Formula  Symmetry  Case  measured  Functional  Remark  Result
Sn3O4  P2_1/c  C incorporated on the O sublattice (C_O), 4e site (0.23, 0.68, 0.5)  -  r2SCAN+rVV10 with HSE06 band edges  -  E(4+/2+) - E_VBM 0.33 eV; E(2+/+) - E_VBM 0.36 eV
rutile SnO2  -  Cl incorporated on the O sublattice (Cl_O)  SnO2 (rutile, P42/mnm): defect level below the conduction band 0.12 eV (for Cl, donor)  r2SCAN with HSE06 band edges  further charges may be stable  E(+/0) - E_VBM 2.81 eV